Computed values

| Crystal | System | Theory | Remark | Thermodynamic transition level ε(+3/+2) relative to the valence band maximum of amorphous Si₃N₄ [eV] | Conduction band minimum of amorphous Si₃N₄ minus the (+3/+2) charge transition level [eV] | Thermodynamic transition level ε(+3/+2) relative to the valence band maximum of amorphous SiO₂ [eV] | Conduction band minimum of amorphous SiO₂ minus the (+3/+2) charge transition level [eV] |
|---|---|---|---|---|---|---|---|
| N vacancy near the interface, SiO₂ on Si₃N₄ | 6.2 Å deep in the a-Si₃N₄ layer measured from interface 2, bonded to 3 Si | hybrid DFT (HSE06) | one site in one model; a metastable level; the glass itself may hold the carrier; includes a wider rearrangement of the stack; not converged with the cell's size; this method missed its lab check | 0.69 | 3.76 | 3.03 | 4.44 |